Simulation summary

compound, symmetry, case, theory, average bond length from Ge to its 5 closest atoms [Å]
orthorhombic Co2ZrSiGe, Cmmm, "(1,1) superlattice", r2SCAN, 2.306